First-principles data

Task: estimate the r2SCAN result for Hf₂Ni₂AlBi in I-42d, No. 122.
Answer: electrons per atom (filled shells, Hf 5d) 3.1, band centre from the valence band top (filled shells, Hf 5d) -2.07 eV, electrons per atom (filled shells, Ni 3d) 8.8, band centre from the valence band top (filled shells, Ni 3d) -2.12 eV, electrons per atom (filled shells, Al 3p) 2.6 and band centre from the valence band top (filled shells, Al 3p) -2.00 eV

Q: What does r2SCAN+rVV10 give for C₁₂H₈BrFO in Cc, No. 9?
A: The electrons per atom (filled shells, C 2p) is 2.8, the band centre from the valence band top (filled shells, C 2p) is -5.08 eV, the electrons per atom (filled shells, H 1s) is 0.7, the band centre from the valence band top (filled shells, H 1s) is -6.16 eV, the electrons per atom (filled shells, O 2p) is 4.3 and the band centre from the valence band top (filled shells, O 2p) is -5.14 eV.

Q: What does r2SCAN give for HfTi₅C₆ in C2/m, No. 12?
A: The electrons per atom (filled shells, Hf 5d) is 2.9, the electrons per atom (filled shells, Ti 3d) is 2.7, the electrons per atom (filled shells, C 2p) is 3.3 and the band centre from the Fermi level (filled shells, C 2p) is -3.00 eV.

Q: What does r2SCAN give for SrBiRhO6 in P-31c?
A: The electrons per atom (filled shells, O 2p) is 4.9 and the band centre from the Fermi level (filled shells, O 2p) is -2.94 eV.

Q: What does r2SCAN give for LiPd₆Pt in Fm-3m, No. 225?
A: The electrons per atom (filled shells, Pd 4d) is 9.3, the band centre from the Fermi level (filled shells, Pd 4d) is -2.62 eV, the electrons per atom (filled shells, Pt 5d) is 8.9 and the band centre from the Fermi level (filled shells, Pt 5d) is -3.20 eV.

Task: estimate the r2SCAN+rVV10 result for LaY₂Te₄ in Cmcm, No. 63.
Answer: electrons per atom (filled shells, Te 5p) 4.6 and band centre from the Fermi level (filled shells, Te 5p) -3.91 eV

Q: What does r2SCAN give for Sr₂Rh₄Sn₃As in P-4m2, No. 115?
A: The electrons per atom (filled shells, Rh 4d) is 8.5, the band centre from the Fermi level (filled shells, Rh 4d) is -2.43 eV, the electrons per atom (filled shells, Sn 5s) is 1.5, the band centre from the Fermi level (filled shells, Sn 5s) is -7.89 eV, the electrons per atom (filled shells, Sn 5p) is 2.8 and the band centre from the Fermi level (filled shells, Sn 5p) is -3.04 eV.

Task: estimate the r2SCAN result for Ti3WRh2 in P4/mmm.
Answer: electrons per atom (filled shells, Ti 3d) 2.8, band centre from the Fermi level (filled shells, Ti 3d) -2.35 eV, electrons per atom (filled shells, W 5d) 5.2, band centre from the Fermi level (filled shells, W 5d) -2.02 eV, electrons per atom (filled shells, Rh 4d) 8.3 and band centre from the Fermi level (filled shells, Rh 4d) -3.46 eV